[DFT (r2SCAN)] amorphous InGaZnO4, O atom (bonded to 2 In and 1 Zn; 3.61 Å from the defect) at interstitial H (charge +1; as a hydroxyl; nearest metals Ga at 2.3 Å, Zn at 2.6 Å, In at 2.8 Å, In at 2.9 Å and In at 3.0 Å) (remark: not checked against measurements; a learned potential made the glass; includes a lasting rearrangement of the glass; without the cell's charged background, about 0.2 eV higher per unit of positive charge; with the core hole its sign may differ): initial-state O 1s core-level shift (CLS) from the mean O binding energy in the defect-free film = -0.48 eV, initial-state O 1s core-level shift (CLS) from the same atom's binding energy in the pristine structure = -0.08 eV